silicon (100) surface, 2×1 dimer reconstruction, with one hydrogen atom on each dimer atom, trichloro(cyclopentadienyl)hafnium adsorbed, 1.18 nm² cell
functional: transition-state theory on ωB97M-V//r²SCAN+rVV10
remark: not checked against measurements
log10 of the rate constant of molecular desorption in s⁻¹ (150 °C): 11.4
log10 of the rate constant of molecular desorption in s⁻¹ (250 °C): 12.6

bare W(110), H2 adsorbed on a full inhibitor layer of methanesulfonic acid (bound by MeSO3H → CH3SO3* + ½ H2; 6.1 per nm²), 1.48 nm² cell
functional: transition-state theory on rev-vdW-DF2//r²SCAN+rVV10
remark: r2SCAN+rVV10 missed its lab check on layers' densities and losses
log10 of the rate constant of molecular desorption in s⁻¹ (150 °C): 12.9
log10 of the rate constant of molecular desorption in s⁻¹ (250 °C): 12.9
log10 of the rate constant of molecular desorption in s⁻¹ (350 °C): 12.8
log10 of the rate constant of molecular desorption in s⁻¹ (450 °C): 12.8

methylated amorphous SiO2 (a model of SiOCH), with 2.8 Si-CH3 and 1.4 OH per nm², (ethylcyclopentadienyl)(pyrrolyl)ruthenium adsorbed on a full inhibitor layer of (dimethylamino)trimethylsilane (bound by SiMe3(NMe2) + H* → SiC3H9* + C2H7N; 0.7 per nm²), 1.45 nm² cell
functional: transition-state theory on rev-vdW-DF2//r²SCAN+rVV10
remark: not checked against measurements; one patch of a glass that a learned potential made; the slab may have a lower form; with estimated vibrations
log10 of the rate constant of molecular desorption in s⁻¹ (150 °C): 12.0

amorphous Al2O3 surface with an OH density of 7.2 nm⁻², isopropoxodimethylaluminium adsorbed on a full inhibitor layer of aniline (bound by aniline + OH* → C6H6N* + H2O; 4.5 per nm²), 1.11 nm² cell
functional: transition-state theory on r²SCAN+rVV10
remark: not checked against measurements; one patch of a glass that a learned potential made; the slab has a lower form; with estimated vibrations
log10 of the rate constant of molecular desorption in s⁻¹ (150 °C): 12.6